Calculated properties

| Formula | System | Functional | Remark | ¹¹⁵In quadrupole coupling C_Q (eQV_zz/h) [MHz] | Electric-field-gradient (EFG) asymmetry η |
|---|---|---|---|---|---|
| amorphous InGaZnO4 (a-InGaZnO4) | In atom (with a share of the trapped electrons; neighbours O at 2.21 and 2.41 Å; nearest metal Zn at 3.42 Å; 3.1 Å from the defect) at interstitial H (charge -1; as a hydroxyl; nearest metals Ga at 2.4 Å, In at 2.5 Å, In at 2.7 Å, In at 2.9 Å and In at 3.1 Å) | HSE06 on r2SCAN geometries | such values missed their lab check, which had only other elements; a learned potential made the glass; metals trap two of the electrons, and in HSE06 such forms are almost never as stable as charge +1; includes a lasting rearrangement of the glass | -312 | 0.55 |